Sc2SSe2 (I41md) (at 2 GPa) was studied in PBEsol, where its median optical excitation energy equals 4.463 eV.
Within TM, sulphur (P1̄) (at 1 GPa) is found to have a median optical excitation energy of 5.496 eV.
germanium(IV) fluoride (I4̄3m) (at 2 GPa) was studied in AK13, where its median optical excitation energy equals 15.44 eV.
Within PBEsol, CuScS₂ (copper scandium sulfide) (P4̄m2) (on the lattice of CuInS2) is found to have a median optical excitation energy of 3.541 eV.
Na₃CrH₆ (sodium chromium hydride) (C2/m) (-1% biaxial strain in the (001) plane) was studied in HSE06+BSE, where its median optical excitation energy equals 6.087 eV.
Within mBEEF, Rb2Al2Se3S (Pm) is found to have a median optical excitation energy of 7.270 eV.
CaNiF6 (R-3) (+3.6% biaxial strain in the (11-20) plane) was studied in PBEsol, where its median optical excitation energy equals 4.814 eV, its strain energy equals 4.323 meV/atom and its mean in-plane stress σ_∥ (positive = tensile) equals 1.953 GPa.
Ga5P3As2 (C2) was studied in r²SCAN, where its median optical excitation energy equals 4.638 eV.
CZGS (Pmn2₁) (at 12 GPa) was studied in PBEsol, where its median optical excitation energy equals 5.172 eV.
Within HSE06+BSE, NiAs-type BaO (P63/mmc) is found to have a median optical excitation energy of 7.115 eV.
silver aluminum oxide (Pna2₁) (+1.5% uniaxial strain along [010]) was studied in v2-sregTM, where its median optical excitation energy equals 7.557 eV.
nitrogen (P6₃/mmc) (at 1.5 GPa) was studied in r²SCAN+D3(BJ), where its median optical excitation energy equals 11.75 eV.
ZrHfSi₂C₄ (P3m1) (+4.5% biaxial strain in the (0001) plane) was studied in r²SCAN, where its median optical excitation energy equals 4.714 eV, its strain energy equals 49.56 meV/atom and its mean in-plane stress σ_∥ (positive = tensile) equals 12.49 GPa.
wurtzite-stannite copper zinc silicon selenide (at 1 GPa) was studied in PBEsol, where its median optical excitation energy equals 4.316 eV.
AlInIr₂Ti₂Mg₂ (P4̄m2) (-0.5% biaxial strain in the (001) plane) was studied in G0W0+BSE, where its median optical excitation energy equals 2.677 eV.
CuNbS₃ (copper niobium sulfide) (R3̄) was studied in G0W0+BSE, where its median optical excitation energy equals 1.604 eV.
La₄HfZrO₁₀ (lanthanum hafnium zirconium oxide) (Amm2) was studied in PBEsol, where its median optical excitation energy equals 8.330 eV.
molybdenum diselenide (P6̄m2) (at 1 GPa) was studied in HSE06+BSE, where its median optical excitation energy equals 3.716 eV.
Au₄CdHgBr₈ (gold cadmium mercury bromide) (Amm2) (on the lattice of Ag4CdHgBr8) was studied in PBEsol, where its median optical excitation energy equals 5.335 eV.
Pd2PtHg2O8 (C2/m) was studied in TASK, where its median optical excitation energy equals 3.978 eV.
Hg₂Cd₂Se₃S (Pm) (on the lattice of Mg2Hg2Se3S) was studied in r²SCAN, where its median optical excitation energy equals 4.051 eV.
Within rev-vdW-DF2, tellurium trioxide (P4̄2₁c) is found to have a median optical excitation energy of 2.978 eV.
NaCaAs (sodium calcium arsenide) (F4̄3m) (on the lattice of NaCaP) was studied in PBEsol, where its median optical excitation energy equals 4.066 eV.
orthorhombic CaZrO3 (Pnma) (+1.6% uniaxial strain along [010]) was studied in PBEsol, where its median optical excitation energy equals 7.843 eV, its strain energy equals 2.281 meV/atom and its longitudinal stress in uniaxial tension (+) or compression (−) equals 3.791 GPa.